Compound; Space group; Method; Remark; Result
rock-salt HgS; Fm-3m; hybrid DFT (HSE06); -; "electronic DOS in a window of about ±0.2 eV centered on the Fermi energy 0.351 states/eV per atom; average vF 4.883 10⁵ m/s"
Al2Ga2S5Se; C2; SCAN; -; E_form -0.9 eV per atom
Ga3Sc5N8; P2/m; hybrid DFT (HSE06); -; volume 11 Å³ per atom
Mo2Nb2S7Se; P3m1; GFN1-xTB (tight binding); doubtful: it relaxed to a cell whose proportions differ from the given one's by over 8%; electronic DOS in a window of about ±0.4 eV centered on the Fermi energy 0.500 states/eV per atom
NiPt2Ru3; P3m1; DFT (r2SCAN); -; volume 14 Å³ per atom
MoTaCr2C4; P2/m; MACE-MPA-0 (machine-learned potential); -; volume 10 Å³ per atom
AuPd12Ge3; P4/mmm; DFT (PBEsol); -; calculated band gap Eg 0.0 eV
HgCo2RhSc4; R-3m; MACE-MPA-0 (machine-learned potential); -; volume 17 Å³ per atom